First-principles data

The (11-20) surface plane of GaCoZr (P-62m) was studied in r2SCAN, where its surface energy per unit area equals 2.09 J m⁻².

Within r2SCAN, the (112) surface of Cu2InBS4 (I-4) (remark: may be polar) is found to have a surface energy per unit area of 0.59 J m⁻².

Within r2SCAN+rVV10, the (100) surface plane of InSbTe4 (C2/m) is found to have a surface energy per unit area of 0.21 J m⁻².

Within r2SCAN, the (100) surface of LiSn4Se8 (F-43m) is found to have a surface energy per unit area of 0.25 J m⁻².

The (101) surface plane of NbRbTeO6 (Imma) was studied in r2SCAN (remark: perhaps lowered by a distortion), where its surface energy per unit area equals 1.11 J m⁻².

The (10-10) surface plane of Os3Mn (P63/mmc) was studied in r2SCAN, where its surface energy per unit area equals 2.87 J m⁻².

The (100) surface plane of CdAg4Gd (F-43m) was studied in r2SCAN, where its surface energy per unit area equals 1.08 J m⁻².

The (101) surface plane of Nb4TaGe3 (I4/mcm) was studied in r2SCAN, where its surface energy per unit area equals 1.95 J m⁻².

The (0001) surface plane of Sn3TiBa4Si12O36 (P312) was studied in r2SCAN, where its surface energy per unit area equals 1.66 J m⁻².

Within r2SCAN+rVV10, the (11-20) surface of HgCd4S5 (R3m) is found to have a surface energy per unit area of 0.54 J m⁻².

Within r2SCAN, the (01-12) surface plane of Sc3Sb2Se (P-3m1) is found to have a surface energy per unit area of 0.53 J m⁻².

Within r2SCAN+rVV10, the (111) surface plane of B20 RuGe (P213) (remark: may be polar) is found to have a surface energy per unit area of 2.29 J m⁻².

The (011) surface plane of monazite-type BiPO4 (P21/c) was studied in r2SCAN, where its surface energy per unit area equals 0.46 J m⁻².

Within r2SCAN, the (10-3) surface of Bi6FeNb3O18 (P1) (remark: perhaps lowered by a distortion) is found to have a surface energy per unit area of 0.85 J m⁻².

The (101) surface of Ca7Bi3O2 (I4/mmm) was studied in r2SCAN+rVV10, where its surface energy per unit area equals 0.66 J m⁻².

Within r2SCAN+rVV10, the (100) surface plane of Bi8Pt3Rh (P2/m) is found to have a surface energy per unit area of 0.94 J m⁻².

Within r2SCAN+rVV10, the (10-14) surface plane of BiSc2Se (R-3m) is found to have a surface energy per unit area of 0.62 J m⁻².

The (11-20) surface plane of Pt6Fe7 (R-3m) was studied in r2SCAN, where its surface energy per unit area equals 1.96 J m⁻².

The (0001) surface plane of Ga3ZnTi5 (P63/mcm) was studied in r2SCAN, where its surface energy per unit area equals 1.90 J m⁻².

Within r2SCAN+rVV10, the (0001) surface plane of Sb2TeI (R-3m) is found to have a surface energy per unit area of 0.15 J m⁻².

The (100) surface plane of V5Ge3 (I4/mcm) was studied in r2SCAN, where its surface energy per unit area equals 2.06 J m⁻².

Within r2SCAN, the (100) surface plane of Nb4TiBa3O15 (Pc) is found to have a surface energy per unit area of 0.78 J m⁻².

Within r2SCAN, the (20-1) surface plane of Tl5As (C2/m) is found to have a surface energy per unit area of 0.27 J m⁻².

Within r2SCAN, the (111) surface plane of SrSb3 (C2/m) is found to have a surface energy per unit area of 0.38 J m⁻².

Within r2SCAN, the (013) surface of BaY2MgO5 (Immm) is found to have a surface energy per unit area of 1.09 J m⁻².

The (10-11) surface of AuSi (P63/mmc) was studied in r2SCAN, where its surface energy per unit area equals 0.30 J m⁻².

Within r2SCAN+rVV10, the (201) surface plane of As2S3 (Pnma) is found to have a surface energy per unit area of 0.25 J m⁻².

The (0001) surface plane of Nb5Si3 (P63/mcm) was studied in r2SCAN, where its surface energy per unit area equals 2.03 J m⁻².

The (102) surface plane of GaZn2NaSe4 (I-42m) was studied in r2SCAN, where its surface energy per unit area equals 0.36 J m⁻².

The (110) surface plane of ZnBeGe2As4 (I-4) was studied in r2SCAN, where its surface energy per unit area equals 0.80 J m⁻².

The (111) surface plane of NbTaB (Cmcm) was studied in r2SCAN+rVV10, where its surface energy per unit area equals 3.13 J m⁻².

Within r2SCAN, the (321) surface of LiPd6In8 (Pm-3m) is found to have a surface energy per unit area of 0.89 J m⁻².